How well do first-principles methods describe Sr(N3)2 (Fddd)?

Static dielectric constant. Calculations give 6.05 with r2SCAN0, 6.19 with r2SCAN+D4, 6.61 with PBE+D3, 6.58 with PBE0, 6.06 with r2SCAN+D3, 6.64 with HSE06, 6.93 with PBE, 6.27 with HSEsol, 6.13 with LDA, 8.14 with RPBE, 6.01 with r2SCAN+rVV10, 6.9 with revPBE+D3, 6.51 with PBEsol and 6.14 with r²SCAN. Experiment gives 8.3.